compound, symmetry, system, method, result
CsIn₂Te₄, No. 12, -, DFT-HSE06, calculated E_gap 0.52 eV
Nb₆As₂S₇, No. 8, -, DFT-r2SCAN, magnetization M 0.00 μB per atom
La₇Sb₆, No. 146, treated as non-magnetic, DFT-r2SCAN, V/N 35.1 A^3/atom
Ag₃VS₄, No. 215, elements: metals, DFT-r2SCAN, lowest formation energy of an AB + BA antisite defect pair 1.91 eV